DFT results

1. gaseous Ge(OH)(Me-amd), name: (N,N'-dimethylacetamidinato)(hydroxo)germanium: ωB97M-V//ωB97X-D3(BJ) Ge 4p contribution to the orbital occupied by the extra electron in the rearranged anion 86 %, O 2p contribution to the orbital occupied by the extra electron in the rearranged anion 6 %, square root of the mean-square radius of the rearranged anion's excess-electron orbital 2.1 angstrom